Simulation summary

compound & symmetry & system & theory & remark & result \\
\hline
Fe3Co2Pd & P4/mmm & - & rMS-RPBEl & - & electronic DOS in a window of about ±0.2 eV centered on the Fermi energy 0.569 states/eV per atom; spin polarization around the Fermi energy -53.77 %; maximum site-projected spin moment 3.064 μB \\
Ta$_4$Mo & - & (100)-cut slab, about 11 Å thick ({210} on the underlying cubic axes), with Ni for the outermost Ta & WC & - & electronic DOS in a window of about ±0.2 eV centered on the Fermi energy 1.035 states/eV per atom \\
rhombohedral Sc$_2$InSe & R-3m, #166 & (11-20) slab, 7.3 Å film & r2SCAN meta-GGA & - & electronic DOS in a window of about ±0.2 eV centered on the Fermi energy 0.816 states/eV per atom \\
AgCu3 & P4/mmm & (110) surface, 5.7 Å film & HSE03 & doubtful & electronic DOS in a window of about ±0.2 eV centered on the Fermi energy 0.343 states/eV per atom \\
hexagonal MgGa$_2$ & P6$_3$/mmc, #194 & - & mBEEF & - & electronic DOS in a window of about ±0.2 eV centered on the Fermi energy 0.265 states/eV per atom \\
MgPd$_2$Cu & - & (110)-cut slab, about 11 Å thick & HSE06 hybrid DFT & - & electronic DOS in a window of about ±0.2 eV centered on the Fermi energy 0.186 states/eV per atom \\
tetragonal Fe$_8$Sn & I4/mmm, #139 & (001) slab, 3.6 Å film & DFT-LDA & - & electronic DOS in a window of about ±0.2 eV centered on the Fermi energy 1.104 states/eV per atom; spin polarization around the Fermi energy -64.83 %; maximum site-projected spin moment 2.608 μB \\
cubic ScZrPtPd & F-43m, #216 & (110) slab, 4.6 Å film & r²SCAN+SOC & - & electronic DOS in a window of about ±0.2 eV centered on the Fermi energy 0.804 states/eV per atom \\
Rh3Cu7 & C2/m & - & SG4 & - & electronic DOS in a window of about ±0.2 eV centered on the Fermi energy 0.962 states/eV per atom \\
Ta2WMo & P4/mmm & (110) surface, 6.8 Å film & DFT (PBEsol) & - & electronic DOS in a window of about ±0.2 eV centered on the Fermi energy 0.998 states/eV per atom \\
tetragonal Ti$_2$TaCo$_3$ & P4/mmm, #123 & (101) slab, 11.0 Å film & r²SCAN+rVV10 & - & electronic DOS in a window of about ±0.2 eV centered on the Fermi energy 0.690 states/eV per atom; spin polarization around the Fermi energy 39.66 %; maximum site-projected spin moment 1.514 μB \\
rhombohedral Mg$_4$Rh$_2$PtAu & R-3m, #166 & (10-10) slab, 3.8 Å film & r²SCAN+SOC & doubtful & electronic DOS in a window of about ±0.2 eV centered on the Fermi energy 0.472 states/eV per atom \\
InAl8 & I4/mmm & - & HSE06 hybrid DFT & - & electronic DOS in a window of about ±0.2 eV centered on the Fermi energy 0.377 states/eV per atom \\
Pd4Cu3In2 & C2/m & (100) surface, 8.0 Å film & DFT-LDA & - & electronic DOS in a window of about ±0.2 eV centered on the Fermi energy 0.462 states/eV per atom \\
tetragonal Co$_4$ZnAl$_5$ & P4/mmm, #123 & (110) slab, 4.0 Å film & vdW-DF & - & electronic DOS in a window of about ±0.2 eV centered on the Fermi energy 0.979 states/eV per atom \\
BaPt2Al2 & P4/nmm & - & rev-vdW-DF2 & - & electronic DOS in a window of about ±0.2 eV centered on the Fermi energy 0.561 states/eV per atom \\
tetragonal Mo$_3$Cr & P4/mmm, #123 & (110) slab, 8.7 Å film & vdW-DF3-opt2 & - & electronic DOS in a window of about ±0.2 eV centered on the Fermi energy 0.998 states/eV per atom \\
tetragonal HfTi$_3$Mn$_2$ & P4/mmm, #123 & (110) slab, 8.5 Å film & DFT (PBEsol) & - & electronic DOS in a window of about ±0.2 eV centered on the Fermi energy 1.188 states/eV per atom \\
tetragonal WRh$_2$ & I4$_1$/amd, #141 & (101) slab, 7.6 Å film & DFT (PBEsol) & - & electronic DOS in a window of about ±0.2 eV centered on the Fermi energy 0.987 states/eV per atom \\
IrRhNi2 & I-4m2 & (100) surface, 3.6 Å film & DFT (PBEsol) & - & electronic DOS in a window of about ±0.2 eV centered on the Fermi energy 2.039 states/eV per atom \\
tetragonal Sc$_5$ZrAu$_4$ & P4/mmm, #123 & (110) slab, 9.4 Å film & r2SCAN meta-GGA & - & electronic DOS in a window of about ±0.2 eV centered on the Fermi energy 0.906 states/eV per atom \\
tetragonal PdAu$_2$In & I-4m2, #119 & (100) slab, 4.1 Å film & r2SCAN meta-GGA & - & electronic DOS in a window of about ±0.2 eV centered on the Fermi energy 0.461 states/eV per atom \\
hexagonal TiRhGe & P6$_3$/mmc, #194 & (10-10) slab, 11.2 Å film & r²SCAN+D3(BJ) & - & electronic DOS in a window of about ±0.2 eV centered on the Fermi energy 0.685 states/eV per atom \\
tetragonal Ti$_2$TaNi & P4/mmm, #123 & (110) slab, 8.4 Å film & HSE06 hybrid DFT & - & electronic DOS in a window of about ±0.2 eV centered on the Fermi energy 0.644 states/eV per atom \\
rhombohedral MoPd$_2$ & R-3m, #166 & (0001) slab, 13.4 Å film & DFT (PBEsol) & - & electronic DOS in a window of about ±0.2 eV centered on the Fermi energy 1.084 states/eV per atom \\
Sr$_2$CaAg$_6$ & - & (10-10)-cut slab, about 7 Å thick ({11-20} on the underlying hexagonal axes), with Cu for the outermost Ag & DFT (PBEsol) & doubtful & electronic DOS in a window of about ±0.2 eV centered on the Fermi energy 0.346 states/eV per atom \\
tetragonal TaMo$_2$B$_2$ & P4/mbm, #127 & - & r2SCAN meta-GGA & - & electronic DOS in a window of about ±0.2 eV centered on the Fermi energy 0.438 states/eV per atom \\
rhombohedral Ni$_2$CuAl$_4$ & R3m, #160 & (11-20) slab, 4.1 Å film & DFT-LDA & doubtful: the k-mesh, or the interpolation on it, may be too coarse & electronic DOS in a window of about ±0.2 eV centered on the Fermi energy 0.621 states/eV per atom \\
orthorhombic Sc$_2$Pd$_2$Ga & Immm, #71 & (001) slab, 11.5 Å film & PBEsol+D3(BJ)+SOC & - & electronic DOS in a window of about ±0.2 eV centered on the Fermi energy 0.685 states/eV per atom \\
TiIr5 & Cmmm & (010) surface, 11.6 Å film & HSE06 hybrid DFT & - & electronic DOS in a window of about ±0.2 eV centered on the Fermi energy 0.758 states/eV per atom \\
tetragonal VPd$_2$Au$_2$ & I4/mmm, #139 & - & r2SCAN meta-GGA & - & electronic DOS in a window of about ±0.2 eV centered on the Fermi energy 0.830 states/eV per atom \\
Mg2GaGe & P21/m & - & r²SCAN+SOC & - & electronic DOS in a window of about ±0.2 eV centered on the Fermi energy 0.191 states/eV per atom \\